Computed values

According to r2SCAN+rVV10, Im-3m Li(100) on Fm-3m HfN(100) has a work of separation of 1.62 J m-2, a closest atomic contact across the interface of 1.98 angstrom and a V_CPD of 0.827 eV.

At the r2SCAN+rVV10 level, Zr3GeO8(101)/BeO(11-20) shows a work of separation of 1.34 J m-2, a closest atomic contact across the interface of 1.59 angstrom and an interfacial dipole shift of -1.08 eV.

At the r2SCAN+rVV10 level, SrPd5(0001)/La2Pd2O5(110) (remark: this method failed a lab check: work of separation) shows a work of separation of 1.80 J m-2.

At the r2SCAN+rVV10 level, Li2O(111)/hexagonal MoTe2(0001) shows a work of separation of 0.331 J m-2, a closest atomic contact across the interface of 2.97 angstrom and an interfacial dipole shift of -0.598 eV.

According to r2SCAN+rVV10, a film of Li(110) on ζ-Fe2N-type Mo2C(110) has a work of separation of 2.40 J m-2, an effective work of adhesion min(W_sep, 2γ_metal) of 1.10 J m-2, a contact angle θ of 0 deg and an interlayer distance at the interface of 1.51 angstrom.

According to r2SCAN+rVV10, PbI2(0001) [4H polytype]/CuInS2(110) has a work of separation of 0.219 J m-2, a closest atomic contact across the interface of 3.31 angstrom and an interfacial dipole shift of -0.449 eV.

At the r2SCAN+rVV10 level, LaOF(001)/Ba2PdF6(100) shows a work of separation of 1.35 J m-2, a closest atomic contact across the interface of 2.48 angstrom and an interfacial dipole shift of 0.593 eV.

According to r2SCAN+rVV10, Ta2N(0001)/PtTe2(0001) has a work of separation of 2.29 J m-2, a closest atomic contact across the interface of 2.70 angstrom and a V_CPD of 0.401 eV.